First-principles data

| formula | space group | system | method | remark | result |
|---|---|---|---|---|---|
| Co₂P₂O₇ (cobalt pyrophosphate) | P2₁/c | (010) facet, 9.7 Å thin film | r2SCAN+rVV10 | not the ground state | magnetization M 0.55 Bohr magnetons per atom |
| 4H-germanium | - | substitutional Pd (Pd_{Ge}) (site 2 of 2), 1 in every 32 substituted | r²SCAN | - | lattice parameter along the a axis 4.014 Å; c-axis lattice parameter 13.07 Å; ⟨d⟩ from the doped site to its 4 NNs 2.418 Å; atomic volume change ΔΩ/Ω_0 0.048 % |
| Sr₂FeAlO₆ | P4/mmm | neutral vacancy on the Sr sublattice (V_{Sr}), 40-atom supercell, elemental reference states | TM | doubtful: it includes the strain energy of another functional's geometry | defect formation energy 9.10 eV |
| LaPd₂Zn₂ | Fmmm | - | r2SCAN+SOC | - | calculated VBM–CBM gap 0.00 eV |
| PtPdGe₄ | R3̄m | - | PBEsol | - | electronic density of states near the Fermi level (within about 0.4 eV) 0.413 states/eV per atom |
| ZrAuIn(101̄0) surface | P6̄2m | 12.4 Å thin film | BEEF-vdW | - | workfunction 4.11 eV |
| ordered Hf₀.₂₅Zr₀.₇₅Se₂ | R3̄m | ultrathin sheet, thickness 1 layer | GAM | - | effective mass of electrons 0.36 mₑ |
| Hf₂VZn(110) surface | P4/mmm | 6.9 Å thin film | r²SCAN | - | electronic density of states near the Fermi level (within about 0.2 eV) 0.789 states/eV per atom; spin polarization near the Fermi level -29.81 %; largest local magnetic moment (spin contribution) 2.486 μ_B |